Simulation summary

| Formula | Space group | Theory | Shortest Se–neighbor distance in the first coordination shell [Å] | d<sub>max</sub> from Se to its first coordination shell [Å] |
|---|---|---|---|---|
| Sn<sub>2</sub>Sb<sub>2</sub>Se<sub>5</sub> | No. 8 | PBEsol | 2.735 | 3.109 |
| ZrSnS<sub>2</sub>Se<sub>2</sub> | No. 10 | PBE+D3(BJ) | 2.685 | 2.745 |
| zinc cadmium indium selenide (ZnCdIn<sub>4</sub>Se<sub>8</sub>) | No. 5 | r2SCAN | 2.489 | 2.653 |
| niobium titanium vanadium selenide (Nb<sub>2</sub>TiVSe<sub>8</sub>) | No. 12 | PBEsol | 2.471 | 2.574 |
| zinc mercury selenide (Zn<sub>3</sub>HgSe<sub>4</sub>) | No. 6 | PBEsol | 2.414 | 2.627 |
| Hf<sub>2</sub>ZrSe<sub>5</sub>Te | No. 8 | PBE+D3(BJ) | 2.636 | 2.709 |
| indium selenide (In<sub>6</sub>Se<sub>7</sub>) | No. 11 | r2SCAN | 2.654 | 3.155 |
| Cd<sub>4</sub>SSe<sub>2</sub>Te | No. 8 | PBE | 2.673 | 2.703 |
| titanium zirconium tantalum selenide (TiZr<sub>2</sub>TaSe<sub>8</sub>) | No. 12 | PBE+D3(BJ) | 2.582 | 2.664 |
| GeSSe | No. 9 | PBE | 2.394 | 2.397 |
| Cd<sub>6</sub>S<sub>3</sub>Se<sub>2</sub>Te | No. 8 | PBEsol | 2.616 | 2.655 |
| monoclinic selenium | No. 14 | r2SCAN+D3(BJ) | 2.335 | 2.356 |